Calculated properties

formula & case & functional & length of its Si-Si bond to the surface (before the kick) [Å] & mean Si-Cl bond length within the group (before the kick) [Å] & initial net Bader charge of the group [e] \\
\hline
Si(100)-(2×1), with one H on each dimer atom, then modified (added HCl: 5.1 per nm²) & recoil ejection of SiCl3 from the surface, kick along the outward normal to the group SiCl3 as a whole, which has 1 Si-Si bond to the surface and whose Si lies 1.07 Å below the highest atom, 1.18 nm² cell at 0 K & r²SCAN & 2.34 & 2.04 & -0.34 \\